First-principles data

compound  system  theory  remark  σ_peak of the O K-edge absorption (single peak) [Mb]
InGaZnO₄ (amorphous, low density, 5.53 g/cm³)  O atom (neighbours Ga at 1.85 Å (which has 4 O), Zn at 1.89 Å (4 O), In at 2.10 Å (5 O)), melt-quench model no. 3, without defects, 1 eV smearing, energy calibration from the experimental ZnO peak position  r²SCAN with a full core hole  not checked against measurements; a learned potential made the glass  1.05